## WSeTe, nanosheet
GGA-PBE results
remark: doubtful
electron affinity: 3.24 eV

## silicon phosphide, nanosheet, on the lattice of GeP
rev-vdW-DF2 results
electron affinity: 4.25 eV

## hafnium disulfide, nanosheet
HSE06@PBE results
electron affinity: 4.70 eV

## SnSiS₂Se₂, nanosheet
GGA-PBEsol results
remark: doubtful
electron affinity: 5.84 eV

## HfSTe, nanosheet
HSE06 results
remark: doubtful
electron affinity: 4.45 eV

## ZnCdF₄, nanosheet
HSE06 results
electron affinity: 4.34 eV

## SnGeSb₄Te₈, nanosheet
RPBE results
remark: doubtful
electron affinity: 4.77 eV

## germanium selenide, nanosheet, +1.5% uniaxial strain along a shortest lattice vector
HSE06@PBE results
electron affinity: 3.26 eV

## gallium selenide, nanosheet, on the lattice of GaS
PBEsol+D3(BJ) results
electron affinity: 3.63 eV

## HfTi2Se6, sheet, on the lattice of HfZr2Se6
HSE06 results
electron affinity: 4.98 eV

## GaIn₃Se₃S, nanosheet, +2.4% biaxial strain in its plane
GGA-PBE results
electron affinity: 4.45 eV

## IrCoCl₆, nanosheet, +0.75% biaxial strain in its plane
HSE03 results
electron affinity: 5.12 eV

## GaAsP₂, nanosheet, +1.5% uniaxial strain along a shortest lattice vector
r²SCAN results
remark: doubtful
electron affinity: 5.43 eV

## Bi2InSbSe6, sheet
r²SCAN results
remark: doubtful
electron affinity: 4.65 eV

## WSSe, nanosheet
HSEsol results
remark: doubtful
electron affinity: 3.84 eV

## MoS2, sheet, +1.5% biaxial strain in its plane
LAK results
electron affinity: 4.45 eV

## SnPbO₂, nanosheet, -0.75% uniaxial strain along a shortest lattice vector
r²SCAN results
remark: doubtful
electron affinity: 3.11 eV

## Bi₂SbAsSe₃Te₃, nanosheet, -1% biaxial strain in its plane
GGA-PBE results
remark: doubtful
electron affinity: 4.56 eV

## Sb2Se2Te, sheet, +1.5% biaxial strain in its plane
r²SCAN results
electron affinity: 4.85 eV

## gallium(II) sulfide, nanosheet
PBEsol+D3(BJ) results
electron affinity: 3.56 eV

## InSbSeTe₂, nanosheet
HSE06 results
remark: doubtful
electron affinity: 4.69 eV

## MoWS₂Se₂, nanosheet, +1.5% biaxial strain in its plane
HSE06@PBE results
electron affinity: 3.67 eV

## BiInSb₄Se₆Te₃, nanosheet
GGA-PBEsol results
remark: doubtful
electron affinity: 4.75 eV

## CaSn3O4, sheet
GGA-PBE results
remark: doubtful
electron affinity: 1.86 eV

## MoTe₄Br, nanosheet
GGA-PBEsol results
electron affinity: 4.11 eV

## In₂TeSe, nanosheet, +2.25% biaxial strain in its plane
GGA-PBEsol results
remark: doubtful
electron affinity: 4.40 eV

## indium monoselenide, nanosheet, -1.5% biaxial strain in its plane
HSE06@PBE results
electron affinity: 3.82 eV

## zirconium disulfide, nanosheet
GGA-PBEsol results
electron affinity: 5.35 eV

## HfSSe, sheet
GGA-PBE results
electron affinity: 5.12 eV

## W₃MoSe₆Te₂, nanosheet, -1% uniaxial strain in its plane, at right angles to a shortest lattice vector
r²SCAN results
remark: doubtful
electron affinity: 3.41 eV

## GeSnI₄, nanosheet
HSE06 results
electron affinity: 3.79 eV

## Bi₂Br₂ClI₃, nanosheet
PBEsol+D3 results
remark: doubtful
electron affinity: 3.80 eV